DFT results

[DFT (PBEsol)] LaRh2PtB (space group P4/mmm): electronic DOS in a window of about ±0.4 eV centered on the Fermi energy = 0.236 states/eV per atom
[BEEF-vdW] silver tin antimonide Ag6SnSb (space group P4/mmm), substitutional indium on the tin site (In_Sn), 1 out of 4: electronic DOS in a window of about ±0.4 eV centered on the Fermi energy = 0.291 states/eV per atom